DFT results

ZrNbSi<sub>4</sub> [No. 13] | DFT (PBEsol) | mean Nb-site bond distance (CN = 10): 2.745 Å
TiNbGe<sub>2</sub>Si<sub>2</sub> [No. 5] | r2SCAN meta-GGA | mean Nb-site bond distance (CN = 10): 2.749 Å
VNbSi<sub>4</sub> [No. 12] | r2SCAN meta-GGA | mean Nb-site bond distance (CN = 10): 2.670 Å
Ti<sub>3</sub>NbSi<sub>8</sub> [No. 8] | DFT (PBE) | mean Nb-site bond distance (CN = 10): 2.700 Å
TiNbNi<sub>2</sub>Si<sub>4</sub> [No. 10] | DFT (PBE) | mean Nb-site bond distance (CN = 10): 2.696 Å
Nb<sub>2</sub>MoGe<sub>2</sub>Si<sub>4</sub> [No. 8] | DFT (PBE) | mean Nb-site bond distance (CN = 10): 2.727 Å
NbTiMo<sub>2</sub>Si<sub>8</sub> [No. 6] | r2SCAN meta-GGA | mean Nb-site bond distance (CN = 10): 2.687 Å